| crystal | space group | method | result | experimental value |
|---|---|---|---|---|
| ScIr₃B₂ | P6/mmm, hexagonal | GAM | density of states within about 0.4 eV of the Fermi level 0.294 states/eV per atom | - |
| Ni2AgAl3 | P2/m | DFT-PBEsol | density of states within about 0.4 eV of the Fermi level 0.319 states/eV per atom; highest zone-centre vibration of the computed cell 349.0 cm⁻¹ | - |
| MoNb₂AlC₂ | P3m1, trigonal | DFT-HSE06 | density of states within about 0.4 eV of the Fermi level 0.348 states/eV per atom | - |
| Ti₃Mo | Imma, orthorhombic | WC | density of states within about 0.4 eV of the Fermi level 1.418 states/eV per atom | - |
| YLu₃Al₄ | Im-3m, cubic | DFT (LDA) | density of states within about 0.4 eV of the Fermi level 0.420 states/eV per atom; energy of mixing from YAl and LuAl in the Pm-3m structure 5.984 meV/atom | - |
| BaSrGa2Si2 | Pmm2 | WC | density of states within about 0.4 eV of the Fermi level 0.425 states/eV per atom | - |
| LaSc₃S₄ | Pm-3m, cubic | DFT-PBEsol | density of states within about 0.4 eV of the Fermi level 0.606 states/eV per atom; shear modulus (Hill average) 45.43 GPa; Young's modulus (Hill average) 118.2 GPa; highest zone-centre vibration of the computed cell 384.4 cm⁻¹; energy of mixing from ScS and LaS in the Fm-3m structure 158.2 meV/atom; Poisson's ratio (Hill average) 0.300 | - |
| fluorite-type CoSi₂ | Fm-3m, cubic | DFT-PBEsol | density of states within about 0.4 eV of the Fermi level 0.324 states/eV per atom; shear modulus (Hill average) 81.81 GPa; Young's modulus (Hill average) 215.4 GPa; elastic constant C11 274.2 GPa; elastic constant C12 156.6 GPa; elastic constant C44 102.0 GPa | Young's modulus 160 GPa, C11 225 GPa (single crystal, 298 K, ultrasonic), C12 138 GPa (single crystal, 298 K, ultrasonic), C44 84 GPa (single crystal, 298 K, ultrasonic) |
| Ca4Ru3IrGa2Si2 | Fmm2 | DFT-r2SCAN | density of states within about 0.4 eV of the Fermi level 0.466 states/eV per atom; highest zone-centre vibration of the computed cell 382.2 cm⁻¹; energy of mixing from Ca2Ir2GaSi and Ca2Ru2GaSi in the P4mm structure -12.37 meV/atom | - |
| ZrTiN | Cmmm, orthorhombic | HISS | density of states within about 0.4 eV of the Fermi level 0.366 states/eV per atom; highest zone-centre vibration of the computed cell 600.9 cm⁻¹; energy of mixing from Zr2N and Ti2N in the Pnnm structure 47.43 meV/atom | - |
| Sn₂MoSiO₆ | R3, rhombohedral | DFT (LDA) | density of states within about 0.4 eV of the Fermi level 0.350 states/eV per atom; spin polarisation near the Fermi level 84.79 %; largest spin moment on one atom 1.501 μB | - |
| Ba₄MgZn₃Ge₄ | I-42m, tetragonal | r2SCAN+SOC | density of states within about 0.4 eV of the Fermi level 0.152 states/eV per atom | - |